DFT results

## Ag2AuPSe4 [I-4]
r²SCAN+rVV10 results
effective mass of holes in the a–b plane: 0.67 mₑ
c-axis hole effective mass: 1.3 mₑ

## monoclinic Fe2VSe3 [P2_1/m]
r²SCAN+rVV10 results
b-axis hole mass mh,b: 0.20 mₑ
hole effective mass along the a axis: 1.8 mₑ

## SrC2-II
r2SCAN results
hole effective mass at 7° from the c* axis: 2.7 mₑ
b-axis hole mass mh,b: 3.8 mₑ
hole effective mass at 7° from the a axis: 11 mₑ

## monoclinic PtTeSe4 [C2/m]
r²SCAN+rVV10 results
b-axis hole mass mh,b: 0.27 mₑ
hole effective mass at 5° from the a axis: 0.62 mₑ
hole effective mass at 5° from the c* axis: 2.0 mₑ